Simulation summary

trigonal hafnium titanium nitride (HfTi2N3) in P-3m1, Zr substitutional on Hf (Zr_Hf), 1 in every 4 substituted by r2SCAN meta-GGA -> lattice parameter along the a axis 3.087 Å, lattice parameter c 7.474 Å, average bond length at the dopant site (6 nearest neighbors) 2.241 Å, atomic volume change ΔΩ/Ω0 0.324 %